Calculated properties

Crystal; Space group; System; Method; Remark; Result
titanium aluminide; P4/mmm; interstitial S (S_i) diffusion, at the highest saddle for diffusion in three dimensions, S next to 3 Al and 3 Ti, host Al displaced off the lattice sites; r2SCAN meta-GGA; "run without spin, though r2SCAN would give the crystal moments; rough, from a coarse k-mesh"; relaxation volume 21.8 Å³
Al3Sc; Pm-3m; Ru on Al's site at the coherent twin boundary on (111), a mirror twin; r2SCAN (VASP); -; relaxation volume (far from the fault) -2.7 Å³